Calculations on Hf₂Cu₂PbSiAs₂ [No. 115] with PET-OMat-S (machine-learned potential) yield a formation enthalpy of -0.3 eV per atom.
Calculations on CoRuAl [No. 156] with PBEsol yield a K_0 of 193 GPa.
With HSE06+BSE, we obtain for BaPbMo2O8 [I-4] a ground-state direct-exciton binding energy of 1.444 eV, an E_X (lowest bright state) of 3.588 eV and a real part of the complex refractive index at 589 nm with excitonic effects of 2.179.
Calculations on SrAg₃Al₂ [No. 191] with r²SCAN+SOC yield a formation enthalpy of -0.2 eV per atom.
Calculations on indium orthovanadate [No. 88] with SCAN+rVV10 yield a m_h* (harmonic average over directions) of 1.877 m_0.
Calculations on Fe₅PdNi₆ [No. 71] with LDA (VWN) yield a DOS within ~0.4 eV of E_F of 0.928 states/eV per atom, a spin polarisation in the vicinity of the Fermi level of -33.27 % and a max. atomic spin moment m_s of 2.683 Bohr magnetons.
Calculations on Y₂ZnIn [No. 38] with PBEsol yield a DOS within ~0.2 eV of E_F of 1.001 states/eV per atom, a Fermi velocity averaged over the Fermi surface of 2.729 10⁵ m/s and a relative total energy (P4/mmm phase taken as zero) of 60.40 meV atom⁻¹.
Calculations on Cs2MoI3Br3 [P-3m1] (+2% biaxial strain in the (0001) plane) with HSE06 yield a net magnetization of 0.2 Bohr magnetons per atom.
With OFR2, we obtain for Zr₄Rh₄SbAs₃ [No. 215] a calculated bandgap energy of 1.3 eV.
With SevenNet-l3i5 (machine-learned potential), we obtain for Ti₂Co [No. 227] a formation enthalpy of -0.3 eV per atom.
Calculations on Ge₃Cl₄Br₂ [No. 164] (at the lattice parameters of Sn₃Cl₄Br₂) with r²SCAN+rVV10 yield an electron effective mass of 0.66 m_0.
With r²SCAN+D3(BJ), we obtain for C₅H₁₀N₂Te₂ [No. 15] (P = 6 GPa) a mean atomic volume of 9 A^3/atom.
With PBEsol, we obtain for GaPd₆Te [No. 123] (remark: without LO-TO splitting) a top zone-centre optical mode of 214 1/cm.
Calculations on Mo₂HfPtSe₈ [No. 10] (P = 2 GPa) with GFN1-xTB (tight binding) (remark: doubtful: it relaxed to a cell whose proportions differ from the given one's by over 8%) yield a mean atomic volume of 20 A^3/atom.
Calculations on CaTiCl5 [C2/c] with PBEsol yield a mean atomic volume of 26 A^3/atom.
With HSE06, we obtain for YAg₂Al₂ [No. 139] a DOS within ~0.2 eV of E_F of 0.371 states/eV per atom.